At the r2SCAN with hybrid band edges level, amorphous Ta0.6Al0.4O2.1 on InGaAs2 (remark: a learned potential made the glass; this method failed its lab check) shows an electron tunneling barrier of 2.43 eV and a hole tunneling barrier of 3.416 eV.
According to r2SCAN with HSE06 band edges, the Ag3Sn/CdS(0001) interface (remark: this method failed its lab check) has an n-type Schottky barrier of 0.29 eV and a p-type Schottky barrier of 1.87 eV.
At the r2SCAN+rVV10 with HSE06 band edges level, Cmc2_1 Gd3GaO6(110) contacted by I4/mmm VNi3(001) (remark: this method failed a lab check: a barrier's change between two metals on one substrate; 4f levels left out) shows an n-type Schottky barrier of 2.09 eV and a p-type Schottky barrier of 3.24 eV.
At the r2SCAN with HSE06 band edges level, LuSi on Si(111), with segregated O (remark: this method failed its lab check) shows an n-type Schottky barrier of 0.47 eV and a p-type Schottky barrier of 0.65 eV.
According to r2SCAN with HSE06 band edges, the ScH2/AlN(0001) interface (remark: this method failed its lab check) has an n-type Schottky barrier of 1.29 eV and a p-type Schottky barrier of 4.32 eV.
At the r2SCAN with HSE06 band edges level, the InBi/Si(111) interface (remark: this method failed its lab check) shows an n-type Schottky barrier of 0.81 eV and a p-type Schottky barrier of 0.31 eV.
According to r2SCAN+rVV10 with HSE06 band edges, Pbam PbZrO3(011) contacted by P-3m1 ZrTe2(0001) (remark: this method failed a lab check: a barrier's change between two metals on one substrate) has an n-type Schottky barrier of 2.07 eV and a p-type Schottky barrier of 1.47 eV.
According to r2SCAN with HSE06 band edges, the OsO2/GaN(10-10) interface (remark: this method failed its lab check) has an n-type Schottky barrier of 0.91 eV and a p-type Schottky barrier of 2.24 eV.
According to r2SCAN+rVV10 with HSE06 band edges, Fm-3m Pt(100) on P-3m1 Nd2O2S(01-11) (remark: this method failed a lab check: a barrier's change between two metals on one substrate; 4f levels left out) has an n-type Schottky barrier of 1.84 eV and a p-type Schottky barrier of 2.05 eV.
At the r2SCAN with HSE06 band edges level, the PdGa5/BAs(001) interface (remark: this method failed its lab check) shows an n-type Schottky barrier of 1.39 eV and a p-type Schottky barrier of 0.37 eV.
According to r2SCAN+rVV10 with HSE06 band edges, monolayer SnS2 on In(101) (remark: this method failed a lab check: a barrier's change between two contacts, against spectra) has an n-type Schottky barrier of 0.155 eV and a p-type Schottky barrier of 2.308 eV.
At the r2SCAN with hybrid band edges level, the 4H-SiC/a-Nb0.6Zr0.4O1.67N0.42 interface (remark: a learned potential made the glass; this method failed a lab check: barrier for electrons) shows an electron tunneling barrier of -0.638 eV.
At the r2SCAN with HSE06 band edges level, PdSn3 on ZnO(000-1) (remark: this method failed its lab check) shows an n-type Schottky barrier of 0.09 eV and a p-type Schottky barrier of 2.41 eV.
At the r2SCAN with HSE06 band edges level, TiSi on AlAs(110) (remark: this method failed a lab check: a barrier's change between two contacts on one III–V crystal; this method failed a lab check: a barrier's change between two nitrides or other such compounds on Si or Ge) shows an n-type Schottky barrier of 0.65 eV and a p-type Schottky barrier of 1.34 eV.
At the r2SCAN+rVV10 with HSE06 band edges level, Pnma SrGd2O4(001) contacted by P2_1/m HfTe3(001) (remark: this method failed a lab check: a barrier's change between two metals on one substrate; 4f levels left out) shows an n-type Schottky barrier of 2.64 eV and a p-type Schottky barrier of 2.45 eV.
At the r2SCAN+rVV10 with HSE06 band edges level, Fm-3m LaS(100) on F-43m NbRuSb(110) (remark: this method failed a lab check: a barrier's change between two metals on one substrate) shows an n-type Schottky barrier of 0.49 eV and a p-type Schottky barrier of 0.50 eV.
At the r2SCAN+rVV10 with HSE06 band edges level, R-3m RbLaSe2(10-14) contacted by P4/mmm NbRu(101) (remark: this method failed a lab check: a barrier's change between two metals on one substrate) shows an n-type Schottky barrier of 0.81 eV and a p-type Schottky barrier of 2.06 eV.
According to HSE06, the WSi2(110)/Si(111) contact (remark: an idealized interface; the same calculation in r2SCAN failed its lab check) has a barrier height for electrons (ΦB,n) of 0.44 eV and a barrier height for hole injection from the contact of 0.72 eV.
At the r2SCAN+rVV10 with HSE06 band edges level, BaO-terminated BaTiO3(001) (cubic perovskite structure) covered by Cr(110) (remark: the interface didn't stay intact) shows an n-type Schottky barrier of 0.50 eV.
At the r2SCAN+rVV10 with HSE06 band edges level, single-layer ZrSe2 contacted by Zn(0001) (remark: this method failed a lab check: a barrier's change between two contacts, against spectra) shows an n-type Schottky barrier of 0.237 eV and a p-type Schottky barrier of 0.806 eV.
At the r2SCAN+rVV10 with HSE06 band edges level, I4/m Nb5Se4(110) on Ia-3 In2O3(110) (remark: this method failed a lab check: a barrier's change between two metals on one substrate) shows an n-type Schottky barrier of -0.25 eV and a p-type Schottky barrier of 2.85 eV.
At the r2SCAN with HSE06 band edges level, CaSi2 on AlGaN2(10-10) (remark: this method failed its lab check) shows an n-type Schottky barrier of 1.36 eV and a p-type Schottky barrier of 2.82 eV.
At the r2SCAN with HSE06 band edges level, the Li/Ge(110) interface shows an n-type Schottky barrier of 0.26 eV and a p-type Schottky barrier of 0.39 eV.
According to r2SCAN with HSE06 band edges, the Hf3Si2/ZnTe(001) interface (remark: this method failed a lab check: a barrier's change between two contacts on one III–V crystal; this method failed a lab check: a barrier's change between two nitrides or other such compounds on Si or Ge) has an n-type Schottky barrier of 1.49 eV and a p-type Schottky barrier of 0.47 eV.